{"formula": "Sb-doped zinc-blende AlN (25% of cations replaced)", "case": "no applied stress, one SQS realization with cell contents Al36Sb12N48", "xc": "r²SCAN+rVV10", "remark": "not checked against measurements", "a [Å]": 4.559}
{"formula": "reduced-density amorphous InGaZnO4 (ρ = 5.53 g cm⁻³)", "case": "Zn atom (bonded to 4 O; 3.66 Å from the defect) at an O vacancy holding one H (charge +1; as H on metal; the missing O was bonded to 2 In and 1 Zn; nearest metals In at 1.9 Å, In at 2.0 Å, In at 3.2 Å, Zn at 3.4 Å and In at 3.4 Å)", "xc": "HSE06 on r²SCAN geometries", "remark": "such values missed their lab check; a learned potential made the glass; includes a lasting rearrangement of the glass; the sign means little, as η is near 1", "⁶⁷Zn quadrupole coupling constant (C_Q) [MHz]": -11.0}
{"formula": "amorphous TiO2 with 4.1 OH per nm²", "case": "H2 adsorbed on a full inhibitor layer of acetic acid (bound by AcOH + OH* → C2H3O2* + H2O; 4.1 per nm²), 1.46 nm² cell", "xc": "r²SCAN+rVV10", "remark": "one patch of a glass that a learned potential made", "difference in cell dipole moment, after minus before adsorption (positive if its positive end points outward) [e Å]": -0.02, "ΔE_ZPE of adsorption [eV]": 0.06, "molar entropy of adsorption (harmonic) at 250 °C and 1 bar [J/(mol K)]": -75}
{"formula": "the gas-phase dissociative ionization e⁻ + Rh(CO)(PMe3) → Rh(CO) + PMe3⁺ + 2 e⁻", "xc": "B2GP-PLYP-D3(BJ)//ωB97X-D3(BJ)", "remark": "not checked against measurements", "thermochemical threshold E_th(0 K) [eV]": 9.67}
{"formula": "α-aluminium oxide", "case": "silver dopant on an aluminum site, q = -2, Ag relaxed off-site, no electron–phonon scattering, defect density 1e20 cm⁻³, isotropic average", "xc": "r²SCAN + T-matrix and Boltzmann transport", "remark": "this method missed its lab check on dopants that give free carriers; the defect's scattering is probably a little low; may not be converged in the phonon mesh", "κ_L at 200 K [W/mK]": 39.5, "κ_L at 400 K [W/mK]": 19.9, "κ_L at 600 K [W/mK]": 14.0}
{"formula": "bare Mo(110)", "case": "reaction C2F3O* → CF3* + CO* at a full inhibitor layer of CF3COOH (bound by CF3COOH → C2OF3* + O* + ½ H2; 3.9 per nm²), 1.54 nm² cell", "xc": "transition-state theory on r²SCAN+rVV10", "remark": "this method missed its lab check on layers' densities and losses", "activation energy of the forward reaction from the local Arrhenius slope at 250 °C [eV]": 1.86, "log10 of the forward Arrhenius prefactor in s⁻¹ at 250 °C": 13.1, "log10 k_fwd (k_fwd in s⁻¹) at 250 °C": -4.8, "log10(r_fwd / s⁻¹) per site at 250 °C, reverse reaction neglected": -4.8}
{"formula": "platinum", "sg": "Fm-3m, no. 225", "case": "isolated [110] nanowire with a diameter of 0.98 nm, made, 14 atoms/cell, 300 K, I ∥ wire axis", "xc": "GGA-PBEsol", "remark": "not checked against measurements", "ballistic conductance for a Fermi level shift of -0.2 eV [G₀]": 14.5, "ballistic conductance for a Fermi level shift of -0.1 eV [G₀]": 13.1, "ballistic conductance for a Fermi level shift of +0.1 eV [G₀]": 13.4, "ballistic conductance for a Fermi level shift of +0.2 eV [G₀]": 13.2}
{"formula": "otherwise clean Si(001)-2×1, with its top three layers of Ge", "case": "reaction H* + H* → H2(g) (recombinative desorption) at the two atoms of one dimer (Ge-H and Ge-H), cell cross-section 2.36 nm² parallel to the surface", "xc": "transition-state theory on HSE06-D3(BJ)//r²SCAN+rVV10", "remark": "r2SCAN+rVV10 missed its lab check on barriers; a higher saddle may lie on the way; other bonds change too; the surface rearranged as it relaxed", "log10 of the rate constant in s⁻¹ at 400 °C": -0.6, "log10 of the rate constant in s⁻¹ at 600 °C": 2.7, "log10 of the rate constant in s⁻¹ at 800 °C": 4.8, "log10 of the rate constant in s⁻¹ at 1000 °C": 6.2}
{"formula": "Ge dangling bond with mixed back-bonding (two Si, one Ge) near SiO2-covered relaxed Si0.25Ge0.75(001)", "case": "0.9 Å into the Si0.25Ge0.75 from interface 1, total charge 0, reaction: Ge• + H2 → Ge-H + H", "xc": "HSE06 hybrid DFT", "remark": "one path at one site in one model; the released atom ends up bonded, not free; this method missed its lab check", "forward energy barrier [eV]": 0.75}
{"formula": "dissociative electron attachment to gas-phase SeS producing Se⁻ and S", "xc": "B2GP-PLYP-D3(BJ)//ωB97X-D3(BJ)", "remark": "not checked against measurements", "thermochemical threshold E_th(0 K) [eV]": 1.84}
{"formula": "monoclinic hafnium dioxide", "sg": "P2_1/c, no. 14", "case": "arsenic dopant on an oxygen site, O sublattice position coordinated by 3 Hf atoms, mean separation 2.08 Å, total spin magnetization 1 μB (charge state +2), 0 μB (charge state +1), metastable state of the +1 defect", "xc": "r2SCAN meta-GGA", "remark": "it has rearranged away from the named sites; one charge is never the lowest (negative U); such barriers missed their lab check, and real ones can be far lower", "classical barrier for electron capture at charge state +2 (configuration-coordinate diagram) [eV]": 0.85, "non-radiative electron-capture barrier by Marcus theory, starting from charge state +2 [eV]": 0.82}
{"formula": "bare RuAl(110) surface", "case": "C atom (bonded to O and Co; one of 3 alike) of intact adsorbed dicobalt hexacarbonyl tert-butylacetylene, adsorption density 1.00 nm⁻²", "xc": "r²SCAN+rVV10", "remark": "at best metastable, as a reacted form is lower", "carbon–oxygen bond length [Å]": 1.14, "carbon–cobalt bond length [Å]": 1.78, "height h above the top non-H atom of the adsorbate-free slab [Å]": 3.4}